HSE06 run on orthorhombic CH4I (space group Ama2, orthorhombic) finished: calculated Eg = 0.00 eV
HSE06 run on tetragonal KVCl4 (space group I41/amd, tetragonal) finished: calculated Eg = 3.43 eV
r2SCAN run on tetragonal ScMg2Pt3 (space group P4/mmm, tetragonal) finished: calculated Eg = 0.00 eV
HSE06 run on tetragonal Cs2KPa2O7 (space group I4/mmm, tetragonal) finished: calculated Eg = 0.11 eV
HSE06 run on rhombohedral KPmO2 (space group R-3m, rhombohedral) (remark: 4f levels left out) finished: calculated Eg = 5.21 eV
r²SCAN+rVV10 run on monoclinic C13H11Cl2N2Sb (space group P21/m, monoclinic) finished: calculated Eg = 2.18 eV
HSE06 run on orthorhombic Pm2NpN4 (space group Pbam, orthorhombic) (remark: 4f levels left out) finished: calculated Eg = 2.18 eV
HSE06 run on monoclinic K3AgF6 (space group P21/c, monoclinic) finished: calculated Eg = 2.96 eV
HSE06 run on AgGeBO4 (space group I-4) finished: calculated Eg = 3.62 eV
HSE06 run on monoclinic Ag3BrCl3 (space group P21/m, monoclinic) finished: calculated Eg = 0.00 eV
r²SCAN+rVV10 run on Y5Bi4P (space group I4/m) finished: calculated Eg = 0.00 eV
r2SCAN run on hexagonal ordered Ba0.5Sr0.5Hg2 (space group P6/mmm, hexagonal) finished: calculated Eg = 0.00 eV